{"formula": "the gas-phase reaction Si(CH3)3(N(CH3)2) → Si(CH3)(N(CH3)2) + C2H6", "xc": "ωB97M(2)//PBE0-D3(BJ)", "remark": "not checked against measurements", "molar enthalpy of reaction at 298 K [kJ/mol]": 198.2}
{"formula": "gas-phase reaction MoH2Cp2 + SiF(OSiH3)3 → MoHCp2F + SiH(OSiH3)3", "case": "second reactant: a molecular model of a fluoride; surface modeled: silica", "xc": "r²SCAN-D4//ωB97X-D3(BJ)", "remark": "not checked against measurements", "enthalpy change from reactants to products at 298 K [kJ/mol]": 132.1}
{"formula": "silyl-transfer reaction SiH2Cl2 + Si2Cl6 → SiH2ClSiCl3 + SiCl4 in the gas phase", "xc": "ωB97M-V//ωB97X-D3(BJ)", "remark": "not checked against measurements", "enthalpy change from reactants to products at 298 K [kJ/mol]": 6.1, "Gibbs free energy of reaction at 100 °C and 1 bar [kJ/mol]": 4.0, "Gibbs free energy of reaction at 200 °C and 1 bar [kJ/mol]": 3.0, "Gibbs free energy of reaction at 300 °C and 1 bar [kJ/mol]": 1.9, "Gibbs free energy of reaction at 400 °C and 1 bar [kJ/mol]": 0.7}
{"formula": "gas-phase reaction LaCl3 + H2O → LaCl2(OH) + HCl", "xc": "PBE0-D3(BJ)", "remark": "not checked against measurements", "reaction enthalpy change, ΔH_rxn (298 K) [kJ/mol]": 44.8, "reaction entropy at 298 K and 1 bar [J/(mol K)]": 7}